[r2SCAN+SOC] Eu4SSe2Te [Cmmm, orthorhombic]: magnetic moment = 3.5 μ_B/atom
[LDA] VNiSb [F-43m], at 2.5 GPa: magnetic moment = 0.6 μ_B/atom
[rMS-RPBEl] MnCoAl [P4/nmm]: magnetic moment = 0.6 μ_B/atom
[vdW-DF2] NiWO4 [P2/c], +1.5% biaxial strain in the (100) plane (remark: not the ground state): magnetic moment = 0.3 μ_B/atom
[PBEsol+SOC] Mg3Nd [Fm-3m, cubic]: magnetic moment = 0.9 μ_B/atom
[GGA-PBEsol] Co3CuAl2 [P4mm, tetragonal], +1.5% biaxial strain in the (001) plane: magnetic moment = 0.4 μ_B/atom
[TM] VWCo2Sb2 [P-4m2, tetragonal]: magnetic moment = 0.5 μ_B/atom
[GGA-PBEsol] rutile MoO2 [P42/mnm]: magnetic moment = 0.6 μ_B/atom
[HSE] CoNiPd [Imm2, orthorhombic]: magnetic moment = 1.1 μ_B/atom
[r²SCAN] CrNb2CN2 [Immm, orthorhombic], +1.5% biaxial strain in the (010) plane: magnetic moment = 0.0 μ_B/atom
[LDA (VWN)] Ir2MnGa [P4/mmm, tetragonal], on the lattice of Ir2ZnGa: magnetic moment = 1.0 μ_B/atom
[GGA-PBEsol] K2Ti2F4BrCl3 [I4mm]: magnetic moment = 0.2 μ_B/atom
[HSE] Dy2O2Se [P-3m1, trigonal]: magnetic moment = 2.0 μ_B/atom
[HSEsol] Ni9In2Sb [P-3m1]: magnetic moment = 0.4 μ_B/atom
[r²SCAN] vanadium(IV) telluride (VTe2) [P-6m2, hexagonal], -1% biaxial strain in the (0001) plane: magnetic moment = 0.3 μ_B/atom
[GGA-PBEsol] NiSbO2 [C2221]: magnetic moment = 0.3 μ_B/atom